Within r²SCAN, CoFe (space group Pm-3m) is found to have a density of states within about 0.2 eV of the Fermi energy of 0.356 states/eV per atom, an average band velocity magnitude at EF of 5.907 10⁵ m/s, a spin polarisation of the electronic states near the Fermi level of -22.03 %, a maximum local spin moment of 3.113 Bohr magnetons and a μ_orb of the most magnetic element of 0.053 Bohr magnetons. When it is measured, the ordered moment is 3 μB (B2, for Fe, ordered alloy, approximate value, polarised neutron diffraction).
Al_Ni (site 3 of 3) in Ni₇Nb (space group P-6m2, hexagonal) (1 in 21) was studied in r²SCAN, where its lattice parameter along the a axis equals 5.054 Å, its lattice parameter c equals 4.121 Å, its avg. dopant–NN distance (12 neighbors) equals 2.550 Å and its change in average atomic volume equals 1.288 %.
Zn12SiGe5O24 (space group P1) was studied in GGA-PBEsol, where its ε∞ (isotropic average) equals 3.568 and its polarization-averaged long-wavelength refractive index equals 1.889.
Within PET-MAD-S 1.6 (machine-learned potential), ordered Cd₀.₈Zn₀.₂Se₀.₂Te₀.₈ (space group Cm, monoclinic) is found to have a bulk elastic modulus of 41 GPa.
Within HSEsol, Ag_Pd (14-fold site) in Pd₃B (space group Pnma, orthorhombic) (4.17% Ag) is found to have a density of states within about 0.4 eV of the Fermi energy of 0.269 states/eV per atom.
Within GGA-PBEsol, the (010) face of Ni₃PtCr (space group C2/m, monoclinic) (7.2 Å film) is found to have a surface energy per unit area of 2.74 J m-2.
ordered Mg₀.₁₂₅Cd₀.₇₅Zn₀.₁₂₅Se (space group I-4m2, tetragonal) was studied in HSE, where its calculated maximum bandgap in the neighbourhood of the Fermi energy equals 1.782 eV and its calculated energy of the lowest unoccupied state relative to the highest occupied state equals 1.782 eV.
Within LDA, a neutral V vacancy in V2Al3 (space group C2/m) (30-atom cell, V-rich) (remark: doubtful: it includes the strain energy of another functional's geometry) is found to have a ΔEf of 2.10 eV.
Within HSE, the (010) face of Nb₂Fe₂O₇ (space group C2/m, monoclinic) (4.0 Å film) is found to have a total magnetic moment per atom of 0.73 μB per atom.
The (0001) face of Co₃Ti (space group R-3m, rhombohedral) (12.3 Å film) was studied in MEAM (force field), where its surface energy per unit area equals 2.45 J m-2.
Within HSE, the (11-20) face of ordered Cd₀.₂Hg₀.₄Zn₀.₄Se (space group R3m, rhombohedral) (4.2 Å film) is found to have a calculated minimum vertical band gap of 2.512 eV.
Within HSE06+D3(BJ), the (110) face of ordered Rb₀.₅K₀.₅Br₀.₅I₀.₅ (space group P4/mmm, tetragonal) (3.5 Å film) is found to have an ionization energy of 6.37 eV.